When Cs3RbN6Cl2 (P4, tetragonal) is calculated with DD-RSH-CAM, the calculated band-gap energy is 7.26 eV.